DFT-HSE06 run on Ba2Y2O5 [C2/m], (100) surface, ending in O over Ba, from the bulk band edges finished: E_vac − E_CBM = -0.2 eV
DFT-r2SCAN run on (1 0 0)-oriented orthorhombic ZnHgS2 surface [Pmc2_1], outermost layer HgS, subsurface ZnS, from the bulk band edges finished: E_vac − E_CBM = 4.8 eV